Calculated properties

Compound, Space group, Case, Theory, Density of states at the Fermi level [states/(eV atom)]
W, Im-3m, "randomly placed Re atoms on W sites, 6.0 per 100 lattice sites", PBEsol, 0.56
tantalum, Im-3m, "Ir randomly substituted for Ta, 3.0 per 100 lattice sites", LDA on PBEsol geometries, 1.1